compound, space group, case, functional, remark, Seebeck coefficient at 300 K and a carrier concentration of 1e+18 cm⁻³ [uV/K], Seebeck coefficient at 300 K and a carrier concentration of 1e+19 cm⁻³ [uV/K], Seebeck coefficient at 300 K and a carrier concentration of 1e+20 cm⁻³ [uV/K], Seebeck coefficient at 300 K and a carrier concentration of 1e+21 cm⁻³ [uV/K]
AlSiCN, P3m1, holes, HSE06 + spin-orbit coupling, -, 595, 398, 209, 69
monoclinic sodium hexafluoroscandate, -, p-type transport, r²SCAN + spin-orbit coupling, "The holes are so heavy that they may hop rather than move in bands, which the calculation assumes", 886, 688, 489, 290